Calculated properties

* CuAl2B6 (No. 166): DFT (r2SCAN) density of states within about 0.2 eV of the Fermi energy 0.145 states/eV per atom
* Mn2IrPd (No. 12): revPBE density of states within about 0.4 eV of the Fermi energy 0.940 states/eV per atom, largest on-site spin moment 3.167 Bohr magnetons